{"compound": "IrTiFeO6", "space_group": "P-31c, #163", "method": "r2SCAN+U", "Ir-site Vzz [×10²¹ V/m²]": 8.60, "electric field gradient asymmetry η at the iridium nucleus": 0.00, "Ir quadrupolar coupling constant CQ (absolute value) [MHz]": 170, "maximum iridium nuclear quadrupole resonance (NQR) frequency [MHz]": 84.8}